HfN$_8$Sn$_3$Zr$_2$ (No. 12) was studied in PBE, where its excess enthalpy over a mechanical mixture of R$\bar{3}$m Hf$_3$Sn$_3$N$_8$ and R$\bar{3}$m Zr$_3$Sn$_3$N$_8$ equals 1.328 meV/atom.